Q: What does SevenNet-0 (machine-learned potential) give for YMn3Al4O12 (Im-3) (remark: not the ground state)?
A: The incompressibility is 182 GPa.

Task: estimate the DFT (r2SCAN) result for BeCd2ZnS4 (R3m).
Answer: V/N 21 Å³/atom

Q: What does hybrid DFT (HSE06) give for rhombohedral In3GaAsSb3 (11-20) (R3m, rhombohedral) (film thickness 6.7 Å)?
A: The theoretical Eg is 0.7 eV.

Task: estimate the PET-OMAD-S (machine-learned potential) result for a neutral Mg-on-Cu antisite in Mg3Y2Cu (R-3m) (24-atom cell, from the pure elements).
Answer: formation energy E_f -0.1 eV

Q: What does vdW-DF-cx give for a (100) film of Sc2Ni6Si (about 8 Å thick (on the ordered crystal's own axes), with Co for the outermost Ni)?
A: The density of electronic states g(E) within roughly 0.2 eV on either side of the Fermi level is 1.058 states/eV per atom, the spin polarisation in the vicinity of the Fermi level is -43.07 % and the max. atomic spin moment ms is 0.844 μ_B.

Task: estimate the MS1 result for KRbCdCl2Br2 (Cmcm).
Answer: V/N 34 Å³/atom

Q: What does PET-MAD-S 1.6 (machine-learned potential) give for CaAu3Sn3 (P21/m)?
A: The Voigt–Reuss–Hill shear modulus is 6.95 GPa, the VRH Young's modulus is 19.92 GPa, the Poisson's ratio from the Hill-averaged bulk and shear moduli is 0.433, the isotropic aggregate VP is 2.442 km s⁻¹, the transverse elastic wave velocity in the polycrystal is 0.840 km s⁻¹ and the θD from elastic constants is 98.90 K.

Q: What does DFT-PBEsol give for a neutral phosphorus-on-nitrogen antisite defect (site 5 of 5) in monoclinic Ga5AlN5P (Cm, monoclinic) (36 atoms/cell)?
A: The density of electronic states g(E) within roughly 0.4 eV on either side of the Fermi level is 0.028 states/eV per atom.

Q: What does hybrid DFT (HSE06) give for a neutral aluminum-on-gallium antisite defect (site 1 of 3) in monoclinic Ga3Al3N5P (Cm, monoclinic) (36 atoms/cell)?
A: The theoretical max. energy gap near EF is 0.915 eV and the theoretical E_gap (HOMO-LUMO) is 0.915 eV.

Q: What does HSEsol give for orthorhombic Nb5Al (010) (Cmmm, orthorhombic) (film thickness 13.6 Å)?
A: The workfunction is 5.0 eV.

Q: What does DFT-PBEsol give for Ni substituting for Pt (next to 8 Al and 2 Cu) in RhPt2CuAl8 (P422) (1 in 4)?
A: The density of electronic states g(E) within roughly 0.4 eV on either side of the Fermi level is 0.429 states/eV per atom.

Q: What does DFT (LDA) give for Mo substituting for Al in ScAlO3 perovskite (Pnma) (1 in 8)?
A: The net μ_spin per cell is 3.001 μ_B and the max. atomic spin moment ms is 2.149 μ_B.

Task: estimate the DFT-PBEsol result for trigonal Mn2Fe3Al4 (P-3m1, trigonal).
Answer: V/N 12 Å³/atom

Task: estimate the HSEsol result for chalcopyrite-ordered InGaAs2 (110) (film thickness 12.5 Å).
Answer: E_vac − E_CBM 4.0 eV

Task: estimate the SevenNet-l3i5 (machine-learned potential) result for Ta8Ni (I4/mmm).
Answer: elastic stiffness c44 40.82 GPa, Poisson's ratio from the Hill-averaged bulk and shear moduli 0.420, isotropic aggregate VP 4.113 km s⁻¹, transverse elastic wave velocity in the polycrystal 1.531 km s⁻¹ and θD from elastic constants 199.0 K

Task: estimate the DFT (r2SCAN) result for a vanadium-for-zirconium substitution in cubic ZrN (doped with 12.5% vanadium).
Answer: density of electronic states g(E) within roughly 0.4 eV on either side of the Fermi level 0.280 states/eV per atom, spin polarisation in the vicinity of the Fermi level -9.86 %, net μ_spin per cell 1.711 μ_B and max. atomic spin moment ms 2.019 μ_B

Task: estimate the DFT (LDA) result for a nickel-for-germanium substitution in β-MoGe2 (I4/mmm, tetragonal) (on 1 of 18 sublattice sites).
Answer: density of electronic states g(E) within roughly 0.4 eV on either side of the Fermi level 0.433 states/eV per atom

Q: What does r²SCAN+SOC give for tetragonal PtAuAgZn (P4mm, tetragonal)?
A: The density of electronic states g(E) within roughly 0.2 eV on either side of the Fermi level is 0.260 states/eV per atom and the Fermi-surface average of vF is 10.18 10⁵ m/s.

Task: estimate the optB88-vdW result for a radium-for-potassium substitution in cubic KTaO3 (on 1 of 8 sublattice sites) (remark: doubtful: it includes the strain energy of another functional's geometry).
Answer: substitution energy -1.2 eV

Task: estimate the r²SCAN+SOC result for monoclinic Hf2Zr5MoC4N4 (Cm, monoclinic) (two widely spaced dopants).
Answer: density of electronic states g(E) within roughly 0.4 eV on either side of the Fermi level 0.270 states/eV per atom

Q: What does DFT (r2SCAN) give for tetragonal ScTiSi (001) (P4/nmm, tetragonal) (film thickness 21.5 Å)?
A: The workfunction is 3.1 eV.

Q: What does HSEsol give for rhombohedral Bi2SbTe (R-3m, rhombohedral)?
A: The theoretical Eg is 0.0 eV.

Q: What does r²SCAN+D3(BJ)-ATM give for hexagonal CaCdPH (P63mc, hexagonal)?
A: The effective mass of electrons is 0.47 m₀.

Task: estimate the WC result for cubic PdNi4S8 (001) (F-43m, cubic) (film thickness 9.4 Å).
Answer: workfunction 5.3 eV

Q: What does DD-r²SCANH give for an arsenic-for-carbon substitution in monoclinic HgCN2 (P21/c, monoclinic) (on 1 of 8 sublattice sites)?
A: The theoretical E_gap (HOMO-LUMO) is 1.960 eV, the net μ_spin per cell is 1 μ_B and the max. atomic spin moment ms is 0.410 μ_B.

Q: What does DFT-PBEsol give for monoclinic BaSrBiCl (Cm, monoclinic)?
A: The elastic stiffness c33 is 20.47 GPa, the elastic stiffness c44 is 14.69 GPa, the Poisson's ratio from the Hill-averaged bulk and shear moduli is 0.307, the isotropic aggregate VP is 2.548 km s⁻¹, the transverse elastic wave velocity in the polycrystal is 1.345 km s⁻¹ and the θD from elastic constants is 134.9 K.

Q: What does HSEsol give for a slab cut parallel to the (001) plane of Co2Ni (t_film ≈ 10 Å, surface ∥ parent {100}_cubic)?
A: The density of electronic states g(E) within roughly 0.2 eV on either side of the Fermi level is 0.350 states/eV per atom and the max. atomic spin moment ms is 2.132 μ_B.

Task: estimate the DFT (LDA) result for tetragonal Pd4Ni4Pt (I4/mmm, tetragonal) (remark: doubtful: it includes the strain energy of another functional's geometry).
Answer: mixing enthalpy with respect to I4/mmm Pd4Ni5 and I4/mmm Pd4Pt5 0.347 meV per atom

Task: estimate the DFT (LDA) result for the neutral aluminum vacancy in orthorhombic InAlS2 (Pnma, orthorhombic) (relative to the pure elements, supercell of 32 atoms) (remark: doubtful).
Answer: formation energy E_f 1.9 eV

Task: estimate the DFT (r2SCAN) result for the (110) surface of Sr3Rh4Zn2 (C2/m) (8.0 Å film).
Answer: density of electronic states g(E) within roughly 0.2 eV on either side of the Fermi level 0.760 states/eV per atom

Task: estimate the DFT (r2SCAN) result for monoclinic SbTeSe (C2/m, monoclinic).
Answer: a 14.46 Å, b lattice parameter 4.224 Å, unit cell dimension c 6.893 Å, theoretical density 5.703 g cm⁻³, mean nearest-neighbour distance 2.634 Å and conventional unit cell angle β 114.7 degrees

Q: What does DFT-PBEsol give for a bismuth-for-scandium substitution in tetragonal ScCoBN (P4/nmm, tetragonal) (on 1 of 8 sublattice sites)?
A: The substitution energy is 6.5 eV.